DFT results

When C₁₂H₈ClNO₅S (P-1, no. 2) is calculated with r²SCAN+rVV10, the ΔH_f is -0.20 eV/atom.